Simulation summary

## monoclinic Sb₄AsTe₄Br (Cm), sheet, layer count 1
PBE+D3(BJ) results
cleavage energy: 0.42 J/m²

## rhombohedral WS₂, sheet, 2L
PBE+D3(BJ) results
cleavage energy: 0.58 J/m²

## rhombohedral Bi₂Se₃, sheet, 2L
LDA results
cleavage energy: 0.33 J/m²

## InTaS2Se2 (Pm), sheet, 2 layers
PET-OMAD-S+D3(BJ) (machine-learned potential) results
cleavage energy: 0.73 J/m²

## rhombohedral SbGaSe₂Te (R3m), sheet, layer count 1
LDA results
remark: doubtful: it includes the strain energy of another functional's geometry
cleavage energy: 0.31 J/m²

## rhombohedral ordered GaTe₀.₅Se₀.₅ (R3m), sheet, 3L
PET-MAD-S 1.6+D3(BJ) (machine-learned potential) results
cleavage energy: 0.30 J/m²

## orthorhombic ordered WS₁.₅Se₀.₅ (Pmn2₁), sheet, 3L
PBE+D3(BJ) results
cleavage energy: 0.60 J/m²

## hexagonal BN (P-6m2), sheet, 2L
rev-vdW-DF2 results
cleavage energy: 0.38 J/m²

## monoclinic W₂MoS₃Se₃ (Cm), sheet, 2L
PBE+D3(BJ) results
cleavage energy: 0.56 J/m²

## monoclinic ordered Cd₀.₅Zn₀.₅Cl₂ (C2/m), sheet, 2L
PET-OMAD-S+D3(BJ) (machine-learned potential) results
cleavage energy: 0.30 J/m²

## monoclinic HgPBr (Cm), sheet, layer count 1
PBE+D3(BJ) results
cleavage energy: 0.39 J/m²

## 4H-CdI₂ (P6₃mc), sheet, 3L
LDA results
cleavage energy: 0.12 J/m²

## monoclinic ordered Zr₀.₅Ti₀.₅PCl (Pm), sheet, 3L
MACE-MPA-0+D3(BJ) (machine-learned potential) results
cleavage energy: 0.33 J/m²

## rhombohedral SbScSe₂Te (R3m), sheet, layer count 1
PET-OMat-S+D3(BJ) (machine-learned potential) results
cleavage energy: 0.50 J/m²

## Pt2Se3Te (P3m1), sheet, 1 layer
PBE+D3(BJ) results
cleavage energy: 0.83 J/m²

## hexagonal BiVC₂ (P6₃mc), sheet, 2L
PBE+D3(BJ) results
cleavage energy: 0.61 J/m²

## rhombohedral WSSe (R3m), sheet, 4L
PBE+D3(BJ) results
cleavage energy: 0.67 J/m²

## δ-GaSe (P63mc), sheet, 2 layers
r2SCAN+D3(BJ) results
cleavage energy: 0.26 J/m²

## rhombohedral WSTe (R3m), sheet, 2L
MACE-MPA-0+D3(BJ) (machine-learned potential) results
cleavage energy: 0.80 J/m²

## PtS2 (P-3m1), sheet, 3 layers
PBE+D3(BJ) results
cleavage energy: 0.62 J/m²

## rhombohedral InSbSTe₂ (R3m), sheet, layer count 1
MACE-MPA-0+D3(BJ) (machine-learned potential) results
cleavage energy: 0.45 J/m²

## 4H-SnS₂ (P6₃mc), sheet, 2L
SevenNet-0+D3(BJ) (machine-learned potential) results
cleavage energy: 0.29 J/m²

## 3R-NbS2 (R3m), sheet, 3 layers
r2SCAN+D3(BJ) results
cleavage energy: 0.47 J/m²

## MoSSe (Cm), sheet, 1 layer
r2SCAN+D3(BJ) results
cleavage energy: 0.44 J/m²